Simulation summary

Ti4Co7Ge6 (Im-3m), Re substituting for Ti, 1 in 8 by HSE06 hybrid DFT -> substitution energy 2.78 eV
S2 Se8 Sn4 Ti1 (P3m1), Cl at the S position (site 2 of 2), site fraction 1/6 by HSE06+D3(BJ) (remark: doubtful: it includes the strain energy of another functional's geometry) -> substitution energy 0.15 eV
ZrPd₃Ge₂ (zirconium palladium germanide) (Pmc2₁), Na at the Zr position, site fraction 1/4 by DFT (PBEsol) -> substitution energy 1.68 eV
AuAgS₄ (gold silver sulfide) (P2/c), Se at the S position (site 1 of 2), site fraction 1/16 by DFT-LDA (remark: doubtful: it includes the strain energy of another functional's geometry) -> substitution energy 0.34 eV
intermetallic Zr₂AgIn (I4/mmm), Pb at the In position, site fraction 1/8 by HSE06 hybrid DFT -> substitution energy 0.02 eV
Cd4 S1 Se3 (Pmn2₁), As at the Se position (site 1 of 2), site fraction 1/12 by r2SCAN meta-GGA -> substitution energy 2.39 eV
In6AsSb5 (P4mm), Pb substituting for In (next to 2 In and 8 Sb), 1 in 12 by DFT (PBEsol) -> substitution energy 0.21 eV
CsRb₃Cu₂P₂ (cesium rubidium copper phosphide) (Pm), K at the Cs position, site fraction 1/4 by PET-MAD-S 1.6 (machine-learned potential) -> substitution energy -0.04 eV
L12 Pt₃Sn (Pm3̄m), Cd at the Pt position, site fraction 1/24 by r2SCAN meta-GGA -> substitution energy 0.51 eV
Ni₃Si₄ (nickel silicide) (R3̄m), Al at the Si position (6-fold site), site fraction 1/16 by DFT (PBEsol) -> substitution energy -0.10 eV
AlB2-type yttrium diboride, Pd at the Y position, site fraction 1/18 by DFT-LDA (remark: doubtful: it includes the strain energy of another functional's geometry) -> substitution energy 1.95 eV
tetragonal yttrium dicarbide (I4/mmm), Si at the C position, site fraction 1/16 by DFT (PBEsol) (remark: doubtful: this method may have relaxed the cell to another structure than the given one) -> substitution energy 1.09 eV